{"compound": "interfacial S in the Rh(111)/Ta-TaN(0001) coincidence interface (Ta-terminated TaN, WC structure type)", "system": "areal solute density 1/1.00 nm⁻², commensurate 16:13 surface cells, θ = 13.9°, ε(TaN) = 1.5%, 1.5%", "method": "r2SCAN", "remark": "not checked against measurements; an idealized interface, with no sites tried inside the TaN; the host has moments that may be an artifact; the conductor would break within itself first", "surface segregation energy E_seg^surf relative to substitution in bulk Rh, solute on the TaN fracture surface (negative if bound) [eV]": -5.10}
{"compound": "tin at the coincidence-lattice interface of rhodium (111) with the aluminum-terminated (0001) face of α-phase Al2O3", "system": "areal solute density 1/0.75 nm⁻², commensurate 3:1 surface cells, θ = 30°, ε(Al2O3) = -2.2%, -2.2%", "method": "r2SCAN", "remark": "not checked against measurements; an idealized interface, with no sites tried inside the Al2O3; the cell's two interfaces act on each other across the thin layer; a lower structure may exist; a lower, rearranged form isn't counted; the host has moments that may be an artifact", "fracture-surface segregation energy of a solute in Rh, from a bulk substitutional site to the Rh fracture surface, negative if bound [eV]": -1.35}
{"compound": "Mn at the coincidence interface of Rh(111) with Ti-terminated TiN(111)", "system": "one solute atom per 1.00 nm², matched at 16:13 surface cells, rotated by 13.9°, TiN strained by -0.4% and -0.4%", "method": "r2SCAN", "remark": "not checked against measurements; an idealized interface, with no sites tried inside the TiN; the conductor would break within itself first", "fracture-surface segregation energy of a solute in Rh, from a bulk substitutional site to the Rh fracture surface, negative if bound [eV]": -0.29}
{"compound": "interfacial Cl in the Rh(111)/bcc-Ta(110) coincidence-lattice supercell", "system": "one impurity atom per 0.75 nm², near-coincidence match of 6:5 surface cells, in-plane rotation 19.5°, misfit accommodated by straining the tantalum -0.4% and -2.4%", "method": "r2SCAN", "remark": "not checked against measurements; an idealized interface, with no sites tried inside the Ta; the host has moments that may be an artifact; the conductor would break within itself first", "fracture-surface segregation energy of a solute in Rh, from a bulk substitutional site to the Rh fracture surface, negative if bound [eV]": -4.97}
{"compound": "Rh(111)/Si-terminated 3C-SiC(111) coincidence interface containing F", "system": "areal solute density 1/0.75 nm⁻², commensurate 4:3 surface cells, θ = 30°, ε(SiC) = 0.7%, 0.7%", "method": "r2SCAN", "remark": "not checked against measurements; an idealized interface, with no sites tried inside the SiC; the conductor would break within itself first; includes a transfer of charge that parted faces wouldn't have", "surface segregation energy E_seg^surf relative to substitution in bulk Rh, solute on the SiC fracture surface (negative if bound) [eV]": -6.61}
{"compound": "Si at the fcc Rh Σ5 (310)[001] symmetric tilt GB", "system": "one solute per 0.91 nm² of boundary area", "method": "r2SCAN", "remark": "not checked against measurements", "surface segregation energy from a substitutional site in bulk Rh, solute at its most stable site on either fracture surface (negative if bound) [eV]": -1.13}
{"compound": "W at the coincidence interface of Rh(111) with β-Si3N4(0001)", "system": "one solute atom per 1.56 nm², matched at 25:3 surface cells, rotated by 30°, Si3N4 strained by 2% and 2%", "method": "r2SCAN", "remark": "not checked against measurements; an idealized interface, with no sites tried inside the Si3N4; the host has moments that may be an artifact; may not be fully relaxed; includes a transfer of charge that parted faces wouldn't have", "surface segregation energy E_seg^surf relative to substitution in bulk Rh, solute on the Si3N4 fracture surface (negative if bound) [eV]": 3.37}